β-SbO2 [C2/c], (110) surface, 10.1 Å film by rSCAN → electron work function 5.85 eV
Cd2ZnCl6 [C2/m], sheet, 2 layers by PBEsol+D3(BJ) → electron band mass 0.39 mₑ
monoclinic GeSiTi₂(100) surface [C2/m], 6.5 Å film by PBEsol → electron work function 3.71 eV
tetragonal As₄Mo₅ [I4/m] by PBEsol → formation enthalpy -0.33 eV/atom
Ni8GeSi3 [Pm] by PBE → formation enthalpy -0.49 eV/atom
monoclinic CdMg₃O₄ [Pm] by MACE-MPA-0 (machine-learned potential) → bulk modulus K 97 GPa
tetragonal C₂Si₅Sn [P4̄2m] by PBEsol → near-Fermi-level density of states (DOS, window half-width ≈ 0.4 eV) 0.378 states/eV per atom, largest normal-mode wavenumber at the simulation cell's Brillouin-zone center 839.7 cm⁻¹
trigonal Cd₂STe [P3m1] by PBE → Hill-averaged shear modulus GH 13.72 GPa, polycrystalline Young's modulus (Hill) 37.07 GPa, elastic stiffness constant C11 60.27 GPa, elastic stiffness constant C12 33.51 GPa, elastic stiffness constant C13 28.39 GPa, elastic stiffness constant C33 71.72 GPa
monoclinic AlInN₃Y [Cm] by PBE → cell volume per atom 14.6 Å³/atom
rhombohedral aluminum selenide (Al₂Se₃) [R3], P_Se (site 2 of 4), 1 in 24 by PBEsol (remark: doubtful: the moment doesn't fit the electron count, so bands are partly filled on this k-mesh) → calculated largest spacing between adjacent energy levels near the Fermi level 1.334 eV, calculated occupied-unoccupied gap 0.000 eV [measured: undoped Al2Se3 (α): band gap = 3.1 eV]
HfMo₂S₆, ultrathin sheet by PBE → near-Fermi-level density of states (DOS, window half-width ≈ 0.4 eV) 0.453 states/eV per atom
rhombohedral AlGaLa₂O₆ [R3̄] by MACE-MPA-0+D3(BJ) (machine-learned potential) (remark: doubtful: the cell is unstable against strain in DFT) → bulk modulus K 188 GPa
Ga2GeSiO7 [Cm] by optB86b-vdW (remark: doubtful) → hole effective mass mh* harmonically averaged over directions 2.119 mₑ
tetragonal AsIn₃P₂(100) surface [I4̄m2], 8.4 Å film by PBE+D4 → valence band maximum below the vacuum level 5.15 eV
V3Mn [Cmmm] by PBE → formation enthalpy -0.11 eV/atom
trigonal Co₂Fe₃Ni [P3̄m1], Pt_Ni, 1 in 6 by PBE → ΔE_sub -0.21 eV
tetragonal BrClLi₆O₂ [P4/mmm], Mn_Li (site 2 of 3), 1 in 18 by r2SCAN (remark: doubtful: differences from other cells or methods may come from unequal k-meshes, smearings or other settings) → maximum site-projected spin moment 3.187 Bohr magnetons
orthorhombic Cd₃SSeTe(100) surface [Imm2], 8.9 Å film by PBEsol → electron affinity (EA) 4.37 eV
spinel germanium nitride by rSCAN → calculated largest spacing between adjacent energy levels near the Fermi level 2.657 eV, calculated occupied-unoccupied gap 2.657 eV
tetragonal tin disulfide (SnS₂) [I4̄2d], (110) surface, 5.7 Å film by HSEsol → electron affinity (EA) 3.76 eV [measured: SnS2 (P-3m1): electron affinity = 4.16 eV (single crystal, 300 K, slight surface contamination, possible band bending, XPS and IPES)]
rhombohedral Al₂As₅Ga₃ [R3m], V_Ga[0] (site 2 of 3), 40-atom cell by PBE → mean outward relaxation of the nearest neighbours around the defect -0.189 Å, maximum atomic displacement in the host lattice 0.284 Å
MnP-type cobalt monophosphide by SevenNet-l3i5 (machine-learned potential) → formation enthalpy -0.62 eV/atom [measured: formation enthalpy = -34 kcal/mol (298 K)]
rhombohedral C₄Ti₃W [R3̄m], V_C[0] (next to 3 Ti and 3 W), 32-atom cell by r2SCAN → near-Fermi-level density of states (DOS, window half-width ≈ 0.4 eV) 0.254 states/eV per atom
Sb2InP3 [P-6m2], (11-20) surface, 6.9 Å film by r2SCAN+D3(BJ) (remark: doubtful: it includes the strain energy of another functional's geometry) → E_surf 0.34 J m-2